Calculated properties

[MACE-MPA-0 (machine-learned potential)] ordered Hf0.625Ti0.375N in #12: lowest zone-center optical phonon frequency (negative if imaginary) = 89.91 1/cm
[PET-OMat-S (machine-learned potential)] AuGaSi in F-43m: lowest zone-center optical phonon frequency (negative if imaginary) = 77.78 1/cm